Relaxed structures from a DFT study of these cases:
- an O vacancy with added S near the interface of amorphous Al2O3 on amorphous InGaZn4O7
- an O vacancy near the interface of amorphous Al2O3 on amorphous InGaZn4O7

They can include metastable forms and reference structures, such as a clean host or a free molecule. Learned potentials proposed many of the starting structures, and made any amorphous part.

A periodic cell (Al52Ga11In11O154SZn44, charge +5, net moment 1 μB), relaxed in HSE06:
273
Lattice="11 0 0 0 11 0 0 0 25.5228" pbc="T T T"
Al 3.622 1.347 0.045
O 2.192 0.314 0.051
Zn 0.542 1.309 0.132
O 5.519 3.857 0.149
Zn 3.592 4.357 0.064
Zn 2.385 6.875 0.195
O 8.573 7.797 0.238
Al 10.682 4.597 0.342
Zn 10.548 7.919 0.41
Zn 5.094 8.686 0.402
Ga 6.651 0.516 0.487
O 6.988 9.747 0.635
In 7.581 5.882 0.665
O 3.197 8.8 0.764
Zn 8.642 2.319 1.371
O 3.003 5.604 1.435
O 6.034 7.253 1.469
O 3.975 1.857 1.709
O 10.432 1.55 1.818
O 7.786 3.994 2.037
O 6.901 1.354 2.11
O 10.828 4.486 2.148
O 0.806 7.627 2.121
In 5.761 3.179 2.185
In 7.726 8.497 2.173
Zn 4.469 6.537 2.34
Zn 1.333 5.751 2.49
Zn 2.326 8.868 2.547
O 8.641 6.634 2.64
Zn 10.634 10.882 2.737
Ga 3.044 0.934 3.003
O 1.638 10.679 3.017
Zn 0.358 2.784 3.099
O 9.486 9.372 3.071
O 4.923 4.858 3.225
Zn 10.408 7.643 3.478
In 8.962 4.799 3.592
O 3.793 7.912 3.594
Zn 6.254 0.6 3.783
O 2.163 2.395 3.817
O 6.958 9.643 3.784
O 4.348 10.937 3.851
O 5.468 2.457 4.289
O 1.944 5.426 4.396
Zn 5.207 8.986 4.428
In 3.47 3.86 4.45
O 10.248 3.349 4.718
Zn 5.841 5.669 4.718
Ga 8.669 10 4.739
O 10.24 0.167 4.836
O 0.948 8.431 4.826
O 9.941 6.317 5.034
Zn 2.58 7.269 4.969
Zn 1.097 10.388 4.972
O 7.605 4.908 5.244
O 7.505 0.321 5.559
O 6.391 7.291 5.552
Zn 4.239 0.464 5.702
In 0.406 4.819 5.709
Zn 9.66 1.709 5.871
Ga 8.175 6.771 5.894
In 6.371 3.144 6.045
O 4.654 4.587 5.961
O 8.915 8.641 5.992
O 2.369 0.173 6.222
O 4.948 9.625 6.295
In 10.837 8.019 6.508
O 1.728 3.569 6.787
O 3.192 7.623 6.773
O 8.053 2.132 6.876
O 5.291 1.39 7.041
Zn 1.536 1.671 6.96
Zn 5.186 7.813 7.041
Zn 6.46 10.596 7.096
Zn 2.885 9.541 7.349
O 0.44 6.165 7.365
O 10.736 1.447 7.653
O 8.592 6.702 7.739
Zn 4.669 4.959 7.83
O 0.868 9.263 7.77
O 6.314 4.002 8.076
Zn 2.145 6.755 8.09
Zn 4.169 1.236 8.581
Zn 7.144 2.352 8.646
Ga 1.983 3.792 8.625
Zn 0.138 10.79 8.646
O 5.382 6.7 8.664
O 6.842 9.482 8.688
Zn 10.022 2.766 8.809
Zn 7.254 5.581 8.816
O 3.116 5.168 8.921
Zn 10.179 5.664 8.853
In 8.659 8.373 9.03
O 3.876 10.271 8.965
O 2.518 2.088 9.079
O 8.793 4.306 9.217
O 0.413 4.08 9.51
O 9.537 10.122 9.704
O 5.829 1.431 9.825
O 2.318 7.57 9.855
Zn 6.066 8.077 9.943
O 8.601 1.969 10.104
O 10.318 7.192 10.104
Zn 3.978 6.536 10.204
Zn 5.515 10.489 10.202
O 7.606 7.034 10.358
O 1.169 10.959 10.369
In 2.774 9.531 10.607
Ga 8.433 0.247 10.722
Ga 8.468 3.689 10.981
Ga 0.9 7.278 10.996
O 4.01 3.168 11.077
In 2.179 1.592 11.189
O 4.605 8.374 11.161
Ga 5.68 2.338 11.38
O 6.704 3.858 11.416
Zn 10.739 9.994 11.414
O 7.016 10.383 11.436
Zn 0.385 4.403 11.485
O 3.802 0.145 11.62
O 9.514 4.946 11.816
Zn 8.924 6.93 11.8
O 4.655 5.57 11.863
O 1.162 8.812 11.98
O 0.534 2.577 12.055
O 9.519 0.249 12.247
S 3.705 4.315 12.152
O 1.302 5.94 12.169
Zn 6.46 5.188 12.834
O 9.41 8.559 12.771
Ga 10.122 1.783 13.048
Zn 4.805 8.08 13.036
O 8.515 2.728 13.086
Zn 7.901 9.773 13.096
O 5.615 1.653 13.162
Al 4.104 0.529 13.307
O 2.916 1.806 13.45
O 7.913 6.198 13.655
Zn 0.098 8.608 13.705
Zn 9.204 4.745 13.756
Al 1.953 6.181 13.819
O 3.115 7.548 13.838
Zn 4.308 3.25 14.092
O 6.388 8.463 14.101
Ga 7.111 2.34 14.241
Zn 1.391 2.837 14.237
O 0.126 1.279 14.43
O 4.208 10.06 14.362
O 10.646 3.949 14.543
O 6.238 4.039 14.485
O 2.469 4.668 14.556
O 0.575 6.912 14.63
O 7.194 10.825 14.629
O 1.285 9.73 14.817
Al 7.571 7.406 14.963
Al 2.832 8.893 14.969
Al 5.818 9.866 15.315
Al 0.331 0.027 15.58
O 7.81 1.956 15.89
O 9.096 7.854 15.873
O 9.658 10.442 15.947
O 4.24 2.841 15.969
Al 8.105 0.25 16.076
Al 6.078 4.944 16.091
O 4.377 5.474 16.149
Al 10.675 7.007 16.075
Al 3.062 4.184 16.245
O 6.711 6.564 16.188
O 1.47 3.191 16.347
Al 10.8 3.879 16.26
O 5.31 0.13 16.617
O 3.079 8.207 16.561
O 6.543 8.995 16.714
O 10.223 5.513 16.799
O 7.476 4.294 17.029
O 0.803 0.533 17.109
O 0.256 8.291 17.15
Al 9.672 9.111 17.097
Al 4.772 1.71 17.202
O 9.808 3.023 17.36
Al 3.619 6.431 17.547
Al 7.943 2.619 17.608
Al 1.552 1.944 17.654
O 7.742 0.091 17.802
Al 8.707 5.328 17.764
Al 6.473 7.51 17.838
O 2.902 4.762 17.912
Al 1.885 8.599 17.898
O 3.227 1.5 18.03
Al 6.124 10.283 18.06
O 6.088 2.491 18.151
O 5.108 6.519 18.482
O 7.847 6.639 18.556
O 2.437 7.153 18.659
O 9.414 9.489 18.767
O 2.251 10.012 18.836
O 1.057 2.947 18.999
O 5.916 8.825 19.067
O 8.736 1.965 19.163
Al 10.18 3.09 19.239
O 5.13 0.203 19.345
Al 8.935 0.208 19.349
Al 3.352 0.296 19.316
O 9.183 4.601 19.304
Al 2.458 4.194 19.539
Al 5.716 3.148 19.748
O 3.923 3.168 20.104
O 6.463 4.727 20.106
O 1.111 5.301 20.115
O 0.714 8.425 20.117
Al 9.98 8.538 20.133
Al 5.197 5.95 20.168
O 10.666 0.293 20.28
Al 8.143 5.67 20.279
Al 2.019 6.956 20.375
Al 1.168 10.154 20.443
O 9.27 7.054 20.535
Al 5.025 8.662 20.608
O 7.734 10.819 20.607
O 3.554 5.613 20.654
O 2.433 0.416 20.807
Al 6.107 0.398 20.962
O 10.538 3.028 21.041
O 3.292 8.348 20.986
O 5.879 2.126 21.161
O 5.863 7.195 21.23
Al 0.565 4.38 21.485
Al 10.755 1.417 21.74
O 9.53 9.229 21.708
O 5.26 10.014 21.673
Al 4.223 2.678 21.868
O 2.191 3.777 22.083
O 8.349 5.598 22.111
O 1.815 6.651 22.165
Al 9.007 7.335 22.265
Al 8.386 10.498 22.28
O 0.932 10.099 22.364
Al 3.279 5.368 22.547
Al 2.35 0.331 22.6
O 9.226 1.131 22.553
O 3.951 1.176 22.773
O 4.709 4.129 22.824
Al 2.951 8.106 22.756
O 6.805 0.369 22.974
O 1.074 1.617 22.995
O 10.782 4.852 23.006
Al 5.958 7.264 23.14
O 7.615 7.977 23.064
O 4.192 6.876 23.186
O 10.413 7.531 23.337
O 7.557 3.415 23.409
Al 8.961 4.6 23.379
Al 10.6 9.353 23.403
Al 5.046 10.583 23.406
Al 7.883 1.696 23.54
O 3.239 9.874 23.503
Al 0.784 6.383 23.669
Al 1.647 3.276 23.808
O 8.94 9.983 23.947
Al 6.045 4.249 24.002
O 2.296 5.125 24.128
O 5.745 8.913 24.123
O 1.895 7.911 24.21
O 6.497 5.918 24.27
Al 7.7 8.913 24.611
O 3.01 2.734 24.782
Al 2.111 9.584 25.027
O 5.049 0.421 25.093
O 0.388 3.172 25.124
O 0.29 9.599 25.107
O 9.071 4.773 25.152
O 8.004 1.494 25.259
O 0.371 6.157 25.455

A periodic cell (Al52Ga11In11O154SZn44, charge +6), relaxed in HSE06:
273
Lattice="11 0 0 0 11 0 0 0 25.5228" pbc="T T T"
Al 3.638 1.337 0.032
Zn 3.575 4.356 0.047
Zn 0.556 1.291 0.177
O 5.521 3.869 0.177
O 8.568 7.755 0.201
Al 10.713 4.542 0.338
Zn 2.277 6.97 0.376
Zn 10.524 7.875 0.377
Zn 5.105 8.656 0.383
Ga 6.649 0.486 0.519
O 7 9.718 0.602
In 7.589 5.834 0.67
O 3.222 8.832 0.784
Zn 8.624 2.309 1.374
O 2.991 5.576 1.422
O 6.027 7.201 1.427
O 3.933 1.873 1.703
O 10.416 1.533 1.814
O 7.752 3.968 2.045
O 6.87 1.347 2.13
O 10.843 4.444 2.133
O 0.864 7.592 2.071
In 7.708 8.45 2.137
In 5.728 3.164 2.22
Zn 4.463 6.512 2.312
Zn 1.332 5.684 2.503
O 8.669 6.596 2.571
Zn 2.34 8.889 2.569
Zn 10.619 10.875 2.757
Ga 3.041 0.942 3.019
O 9.476 9.342 3.029
O 1.643 10.688 2.997
Zn 0.302 2.756 3.135
O 4.882 4.841 3.235
Zn 10.418 7.628 3.397
In 8.916 4.793 3.584
O 3.796 7.897 3.573
O 6.919 9.554 3.707
Zn 6.309 0.595 3.838
O 2.126 2.374 3.871
O 4.368 10.975 3.856
O 5.447 2.469 4.393
O 1.912 5.439 4.398
Zn 5.171 9.019 4.417
In 3.429 3.861 4.481
O 10.163 3.378 4.684
Zn 5.735 5.751 4.714
Ga 8.607 9.971 4.66
O 10.256 0.146 4.809
O 0.942 8.427 4.751
Zn 2.574 7.274 4.943
O 9.879 6.378 5.002
Zn 1.107 10.377 4.961
O 7.53 5 5.208
O 7.61 0.361 5.451
In 0.312 4.861 5.648
O 6.295 7.348 5.579
Zn 4.273 0.586 5.695
Zn 9.301 1.531 5.883
Ga 8.085 6.821 5.866
O 4.592 4.661 5.96
O 8.832 8.669 5.99
In 6.402 3.286 6.092
O 2.378 0.274 6.184
O 4.919 9.725 6.284
In 10.771 8.055 6.402
Zn 1.268 1.742 6.556
O 1.665 3.601 6.679
O 3.168 7.714 6.734
Zn 6.528 10.653 6.933
O 5.372 1.436 7.134
O 8.11 2.517 7.108
Zn 5.146 7.926 7.082
O 0.342 6.206 7.318
Zn 2.843 9.633 7.318
O 10.639 1.478 7.538
O 0.811 9.322 7.63
O 8.431 6.73 7.714
Zn 4.476 5.042 7.81
Zn 2.046 6.858 7.981
O 6.085 4.093 8.155
Zn 4.035 1.327 8.503
Zn 9.583 2.855 8.453
Ga 1.784 3.842 8.508
Zn 0.027 10.838 8.48
Zn 6.82 2.376 8.645
O 6.709 9.512 8.601
Zn 10.019 5.712 8.739
O 5.225 6.776 8.726
Zn 7.064 5.667 8.807
O 2.894 5.246 8.867
In 8.516 8.421 8.958
O 3.796 10.4 8.994
O 2.554 2.309 9.151
O 8.596 4.48 9.259
O 0.18 4.035 9.354
O 9.406 10.189 9.592
O 2.254 7.751 9.717
Zn 5.573 10.57 9.929
O 5.528 1.57 9.962
O 10.164 7.269 9.981
Zn 5.936 8.102 10.034
O 8.387 2.055 10.081
Zn 3.765 6.555 10.159
O 1.028 10.945 10.213
O 7.509 7.136 10.386
Ga 8.348 0.323 10.648
In 2.733 9.647 10.645
Ga 0.781 7.419 10.742
Ga 8.303 3.76 10.911
In 1.906 1.637 10.963
O 4.483 8.486 11.2
Zn 0.237 4.423 11.274
Zn 10.611 9.973 11.26
O 6.928 10.434 11.355
Ga 5.451 2.424 11.524
O 6.562 3.901 11.557
O 3.698 3.404 11.674
O 9.408 4.927 11.84
O 1.187 6.017 11.83
Zn 8.864 6.942 11.765
O 3.332 0.358 11.853
O 1.074 8.836 11.899
O 4.279 5.758 11.982
O 9.465 0.285 12.143
O 0.538 2.659 12.108
S 3.937 4.502 12.723
O 9.368 8.609 12.677
Ga 10.099 1.758 12.976
Zn 4.81 8.136 13.031
Zn 7.815 9.755 12.993
Zn 6.766 4.956 13.13
O 5.555 1.58 13.219
O 8.554 2.743 13.231
Al 1.838 6.401 13.418
Al 3.96 0.555 13.456
O 2.619 4.726 13.457
Zn 0.042 8.718 13.621
Zn 9.418 4.718 13.791
O 8.041 6.174 13.799
O 3.064 7.613 13.762
O 6.436 8.492 14.076
O 3.097 1.847 14.233
Zn 1.388 2.716 14.229
Ga 7.231 2.073 14.333
O 0.089 1.237 14.369
O 4.226 10.033 14.4
O 0.521 6.91 14.452
Zn 4.598 2.931 14.577
O 6.346 3.832 14.646
O 10.965 4.073 14.59
O 7.24 10.926 14.62
O 1.29 9.73 14.768
Al 2.828 8.886 14.973
Al 7.509 7.374 15.058
Al 5.854 9.883 15.3
Al 0.343 0.015 15.552
O 9.072 7.812 15.91
O 9.707 10.378 15.947
O 7.972 1.897 16.023
Al 10.703 7.041 15.962
O 4.149 5.362 16.104
Al 8.173 0.19 16.151
Al 6.025 4.739 16.241
O 6.533 6.444 16.153
Al 0.025 3.999 16.319
O 1.725 3.292 16.395
O 4.818 3.015 16.523
O 3.096 8.19 16.549
O 5.451 0.119 16.641
O 6.579 8.898 16.641
Al 3.335 3.942 16.791
O 10.346 5.586 16.808
O 0.859 0.598 17.032
O 7.573 4.292 17.075
O 0.309 8.292 17.061
Al 9.693 9.059 17.12
O 10.002 3.13 17.364
Al 5.057 1.568 17.606
Al 3.601 6.385 17.579
Al 1.622 1.93 17.698
Al 8.137 2.664 17.658
Al 8.82 5.335 17.771
Al 6.47 7.412 17.801
O 7.837 10.873 17.844
Al 1.905 8.583 17.882
O 3.313 1.506 18.039
Al 6.205 10.161 18.042
O 3.094 4.712 18.267
O 6.42 2.405 18.412
O 5.141 6.4 18.449
O 7.91 6.649 18.5
O 2.443 7.135 18.654
O 9.563 9.433 18.798
O 2.263 10.008 18.809
O 5.857 8.748 19.02
O 8.987 1.855 19.06
O 1.163 2.887 19.072
O 5.194 0.253 19.234
Al 10.318 3.079 19.25
Al 3.379 0.259 19.323
O 9.214 4.55 19.309
Al 9.063 0.127 19.366
Al 5.91 3.136 19.907
Al 2.568 4.131 19.873
O 1.114 5.302 20.126
O 0.778 8.386 20.133
O 4.102 3.076 20.214
O 6.546 4.749 20.169
Al 5.229 5.916 20.175
Al 10.054 8.475 20.166
O 10.749 0.249 20.327
Al 8.202 5.63 20.309
Al 2.021 6.935 20.386
O 9.317 7.004 20.546
Al 1.223 10.109 20.491
Al 5.032 8.618 20.611
O 7.824 10.772 20.601
O 3.609 5.567 20.714
O 2.516 0.341 20.829
Al 6.222 0.357 20.99
O 3.315 8.306 20.988
O 10.548 3.026 21.054
O 5.893 7.177 21.213
O 6.058 2.076 21.282
Al 0.523 4.417 21.497
O 5.276 10.015 21.604
Al 10.79 1.414 21.747
O 9.6 9.183 21.719
Al 4.396 2.59 21.952
O 2.188 3.785 21.954
O 8.396 5.564 22.13
O 1.844 6.634 22.176
Al 9.053 7.295 22.29
Al 8.46 10.448 22.294
O 0.997 10.045 22.397
Al 2.401 0.29 22.625
O 9.263 1.104 22.56
Al 3.317 5.338 22.569
O 4.025 1.103 22.791
Al 2.985 8.058 22.778
O 1.14 1.604 22.943
O 4.749 4.085 22.855
O 6.861 0.279 22.971
O 10.788 4.825 23.038
O 7.645 7.975 23.028
Al 5.998 7.228 23.135
O 4.236 6.828 23.182
O 7.573 3.371 23.428
Al 8.97 4.561 23.414
O 10.46 7.49 23.355
Al 10.657 9.308 23.426
Al 5.08 10.532 23.404
O 3.29 9.819 23.499
Al 7.906 1.647 23.552
Al 0.843 6.341 23.701
Al 1.677 3.239 23.77
Al 6.075 4.221 24.043
O 9 9.943 23.955
O 2.291 5.045 24.076
O 5.765 8.875 24.095
O 6.561 5.886 24.245
O 1.952 7.855 24.246
Al 7.722 8.896 24.594
O 3.071 2.715 24.715
Al 2.143 9.562 25.022
O 5.064 0.393 25.097
O 0.43 3.128 25.102
O 0.328 9.543 25.123
O 9.086 4.705 25.181
O 8.002 1.452 25.272
O 2.201 0.312 25.492
O 0.382 6.111 25.459

A periodic cell (Al52Ga11In11O154SZn44, charge +6), relaxed in HSE06:
273
Lattice="11 0 0 0 11 0 0 0 25.5228" pbc="T T T"
Zn 0.55 1.273 0.121
O 5.487 3.781 0.141
Zn 3.558 4.269 0.062
Zn 2.44 6.818 0.14
O 8.582 7.741 0.239
Al 10.696 4.544 0.32
Zn 10.556 7.861 0.42
Zn 5.104 8.656 0.409
Ga 6.652 0.47 0.485
O 7 9.704 0.605
In 7.585 5.837 0.668
O 3.198 8.746 0.728
Zn 8.633 2.298 1.333
O 2.989 5.553 1.403
O 6.026 7.2 1.453
O 3.938 1.845 1.658
O 10.428 1.525 1.785
O 7.756 3.969 2.006
O 6.888 1.34 2.089
O 10.827 4.441 2.123
In 5.737 3.138 2.181
O 0.791 7.609 2.166
In 7.708 8.454 2.153
Zn 4.445 6.51 2.307
Zn 1.311 5.725 2.443
Zn 2.307 8.867 2.479
O 8.64 6.6 2.638
Zn 10.638 10.871 2.73
Ga 3.039 0.931 2.967
O 9.48 9.36 3.02
O 1.655 10.663 2.993
Zn 0.322 2.737 3.108
O 4.874 4.812 3.178
Zn 10.351 7.622 3.449
In 8.95 4.753 3.546
O 3.776 7.928 3.528
O 6.922 9.618 3.686
Zn 6.347 0.618 3.81
O 2.155 2.375 3.812
O 4.357 10.986 3.853
Zn 5.165 9.06 4.323
O 5.511 2.461 4.351
In 3.419 3.875 4.445
O 1.909 5.457 4.374
Zn 5.802 5.651 4.636
Ga 8.636 10.019 4.638
O 10.183 3.342 4.669
O 10.294 0.168 4.798
Zn 2.528 7.321 4.875
O 9.92 6.342 5.023
O 0.934 8.5 4.961
Zn 1.134 10.446 4.962
O 7.583 4.938 5.182
O 7.679 0.446 5.419
O 6.357 7.288 5.424
Zn 4.298 0.679 5.633
In 0.354 4.795 5.642
Ga 8.12 6.786 5.812
Zn 9.409 1.583 5.876
O 4.603 4.649 5.909
O 8.818 8.665 5.895
In 6.477 3.231 6.074
O 5.109 9.723 6.242
O 2.417 0.159 6.288
In 10.684 7.972 6.462
O 3.248 7.805 6.634
O 1.683 3.556 6.714
Zn 5.263 7.838 6.902
Zn 6.63 10.762 6.914
O 5.364 1.485 7.033
Zn 1.468 1.648 6.982
O 8.23 2.535 7.163
O 0.436 6.17 7.31
Zn 3.361 9.687 7.258
O 10.682 1.39 7.635
O 8.555 6.794 7.671
Zn 4.578 5.06 7.758
Zn 2.207 6.771 7.792
O 6.236 4.245 8.01
O 10.909 8.96 8.333
Zn 4.126 1.498 8.506
Zn 9.718 2.849 8.535
Ga 1.876 3.875 8.54
O 5.326 6.884 8.618
O 6.927 9.684 8.643
Zn 7.044 2.673 8.744
Zn 10.064 5.683 8.722
O 3.003 5.291 8.807
Zn 7.164 5.802 8.797
Zn 10.931 10.915 8.781
O 2.438 2.187 9.024
In 8.727 8.52 8.974
O 3.983 10.475 8.955
O 8.597 4.52 9.32
O 0.261 4.105 9.367
O 2.362 7.917 9.431
O 5.621 1.826 9.789
Zn 5.769 10.821 9.772
Ga 0.627 8.086 9.937
Zn 6.011 8.272 9.884
Zn 3.856 6.735 10.044
O 9.45 10.239 10.012
O 10.211 7.045 10.127
O 8.646 2.167 10.205
O 7.571 7.295 10.341
O 1.169 0.049 10.354
In 2.913 9.717 10.613
Ga 8.523 0.502 10.914
O 3.306 3.665 11.048
Ga 8.422 3.859 11.028
O 4.547 8.429 11.14
In 2.117 1.747 11.162
Zn 0.286 4.429 11.283
O 6.816 0.215 11.458
O 6.638 3.791 11.543
Ga 6.066 1.987 11.551
O 1.108 8.762 11.628
Zn 10.825 10.249 11.607
O 3.71 0.369 11.659
O 4.526 5.688 11.699
Zn 8.916 7.034 11.75
O 9.555 5.034 11.909
O 0.47 2.683 12.07
S 3.545 4.62 12.146
O 2.188 5.396 12.294
O 9.518 0.392 12.487
O 9.457 8.616 12.766
Zn 6.508 5.127 12.926
Zn 4.806 8.145 13.003
O 8.428 2.834 13.236
O 5.556 1.758 13.349
Ga 10.115 2.047 13.253
Al 4.064 0.665 13.35
Zn 0.266 8.421 13.434
Zn 8.308 9.946 13.414
O 2.925 1.977 13.504
O 7.887 6.23 13.707
Zn 9.242 4.855 13.844
O 3.116 7.605 13.884
Al 2.148 6.146 14.034
Zn 4.222 3.364 14.171
O 6.277 8.418 14.176
O 4.204 10.159 14.295
Ga 7.045 2.428 14.398
Zn 1.439 2.791 14.39
O 0.178 1.273 14.46
O 0.549 6.741 14.461
O 10.598 3.813 14.56
O 6.115 4.102 14.58
O 1.215 9.711 14.575
O 7.186 10.773 14.671
O 2.535 4.638 14.804
Al 2.828 9.069 14.896
Al 7.487 7.418 15.043
Al 5.775 9.819 15.337
Al 0.31 10.942 15.518
O 9.097 7.799 15.851
O 9.624 10.4 15.922
O 7.773 1.906 15.972
O 4.255 2.756 16.043
Al 10.688 6.968 15.969
Al 8.056 0.193 16.148
Al 6.05 4.915 16.225
Al 10.792 3.804 16.298
O 6.654 6.532 16.258
O 4.343 5.378 16.397
O 1.448 3.113 16.461
Al 3.072 4.028 16.46
O 3.135 8.68 16.505
O 5.355 0.077 16.648
O 10.238 5.473 16.735
O 6.626 8.956 16.722
O 0.858 0.387 17.047
O 0.319 8.251 17.022
O 7.499 4.259 17.059
Al 9.715 9.052 17.071
Al 4.782 1.627 17.275
O 9.807 2.957 17.394
Al 1.527 1.794 17.728
Al 7.947 2.58 17.674
Al 8.748 5.298 17.771
Al 1.975 8.635 17.796
O 7.759 0.037 17.869
Al 3.686 6.069 17.914
Al 6.49 7.46 17.89
O 3.225 1.411 18.08
Al 6.147 10.22 18.086
O 6.103 2.447 18.196
O 2.974 4.471 18.17
O 2.448 7.108 18.541
O 5.201 6.412 18.648
O 7.89 6.598 18.573
O 9.472 9.419 18.748
O 2.233 9.955 18.904
O 1.031 2.761 19.105
O 5.913 8.76 19.071
O 8.738 1.905 19.21
Al 10.183 3.014 19.283
O 9.219 4.55 19.297
Al 8.961 0.138 19.374
Al 3.373 0.217 19.372
O 5.159 0.154 19.364
Al 5.773 3.039 19.817
Al 2.463 3.986 19.82
O 1.095 5.254 20.068
O 0.722 8.346 20.135
Al 9.994 8.46 20.13
O 3.993 2.99 20.238
O 6.526 4.614 20.179
O 10.676 0.244 20.296
Al 8.183 5.596 20.299
Al 5.267 5.824 20.319
Al 1.969 6.915 20.319
Al 1.175 10.088 20.471
O 9.321 6.964 20.555
Al 5.036 8.557 20.612
O 7.764 10.704 20.615
O 3.583 5.496 20.656
O 2.456 0.34 20.852
O 3.306 8.233 20.943
Al 6.15 0.28 20.985
O 10.473 3.023 21.09
O 6.009 2.017 21.224
O 5.904 7.13 21.282
Al 0.465 4.427 21.469
Al 10.75 1.395 21.738
O 9.549 9.151 21.705
O 5.262 9.916 21.668
Al 4.39 2.531 21.948
O 2.104 3.778 21.968
O 8.341 5.549 22.125
O 1.803 6.585 22.127
Al 9.017 7.282 22.279
Al 8.418 10.42 22.293
O 0.945 10.026 22.386
O 9.226 1.07 22.545
Al 3.257 5.298 22.527
Al 2.36 0.263 22.626
Al 2.952 8.024 22.721
O 3.999 1.064 22.815
O 4.714 4.052 22.83
O 6.823 0.258 22.984
O 1.091 1.572 22.959
O 10.749 4.838 23.024
O 7.628 7.929 23.08
O 4.189 6.792 23.172
Al 5.965 7.21 23.174
O 7.543 3.356 23.417
Al 8.938 4.547 23.396
O 10.415 7.475 23.355
Al 10.621 9.285 23.421
Al 5.056 10.477 23.415
Al 7.874 1.631 23.522
O 3.253 9.78 23.479
Al 1.631 3.224 23.745
Al 0.784 6.333 23.666
Al 6.041 4.193 24.025
O 8.978 9.924 23.954
O 2.276 5.043 24.081
O 5.739 8.834 24.125
O 1.899 7.838 24.177
O 6.503 5.857 24.283
Al 7.726 8.866 24.615
O 3.012 2.675 24.7
Al 2.118 9.518 24.991
O 5.047 0.335 25.104
O 0.393 3.124 25.083
O 0.309 9.52 25.12
O 8.002 1.438 25.241
O 9.072 4.715 25.162
O 2.191 0.265 25.491
Al 3.625 1.299 25.513
O 0.397 6.109 25.466
